Calculated properties

Calculations on Si on As's site next to interstitial H in cubic BAs (F-43m) (in its lowest form at each charge) with DFT (r2SCAN) (remark: not checked against measurements) yield a relaxation volume of the defect with charge 0 of 4.7 Å^3, a lower bound over defect orientations of the formation energy change per unit tensile biaxial strain in the (001) plane, defect charge 0 of -67 meV/%, a (dE_f/dε_∥)_max over orientations, (001) biaxial strain, tension positive, q = 0 of -55 meV/%, a strain derivative of the defect formation energy for uniaxial stress along [110] (tensile strain positive), charge state 0, minimum over defect orientations of -60 meV/% and a dE_f/dε for uniaxial stress ∥ [110] (ε > 0 in tension, q = 0, max. over orientations) of -6 meV/%.
Calculations on the reaction O-H* + O-AlEt2* → (O)2AlEt* + C2H6 (later ligand exchange; following O-H* + AlEt3 → O-AlEt2* + C2H6; the grafted Al is bonded to one O and one OH of the surface) on a-Ta2O5 with 4.7 OH/nm² (1.27 nm² supercell) with RPBE//r²SCAN+rVV10 (remark: r2SCAN+rVV10 missed its lab check on barriers; one patch of a glass that a learned potential made) yield an E_act of 1.00 eV and a backward barrier from the adsorbed products of 1.73 eV.
With DFT (r2SCAN), we obtain for 4H-SiC (P63mc) with Sb on 0.781% of the C sites (3.8×10²⁰ cm⁻³) (periodic array of neutral dopants, site beside 4 Si (hexagonal), at the undoped r2SCAN lattice, a competing form, moved to the site beside 4 Si (quasi-cubic), site symmetry 3m) (remark: not checked against measurements) a total energy relative to the favored structure with 3m site symmetry of 0.01 eV, an average distance from Sb to its nearest neighbors of 2.316 Å, a minimum nearest-neighbor bond length d_min of Sb of 2.315 Å, a max. Sb NN distance of 2.319 Å and a distance of Sb from the ideal lattice position of 0.05 Å.
With HSE06-D3(BJ)//r²SCAN+rVV10 with a CCSD(T) cluster correction, we obtain for the etch step (*O)2SiF2 + CF2(g) → (*O)SiF2-CF2-*O (CF2 inserting into the Si-O back bond; once the site has reacted with 1 HF) on amorphous SiO2 with 4.1 F per nm² (at a site with one Si that starts bonded to F at 1.56, F at 1.57, O at 1.60 and O at 1.60 Å, whose 1.60 Å bond breaks, 1.45 nm² cell) (remark: not checked against measurements; one patch of a glass that a learned potential made; one site of one small amorphous model; the surface is metastable, as it has a lower form) a pre-reaction adsorption energy (negative = favorable) of -0.22 eV and a reaction energy from separated reactants to product of -0.51 eV.